Calculated properties

- cubic ZrCu4In (F-43m): r2SCAN meta-GGA 4d-projected local density of states at the Fermi level per eV per zirconium atom 1.72, 3d-projected local density of states at the Fermi level per eV per copper atom 0.12, 5s-projected local density of states at the Fermi level per eV per indium atom 0.020, 5p-projected local density of states at the Fermi level per eV per indium atom 0.13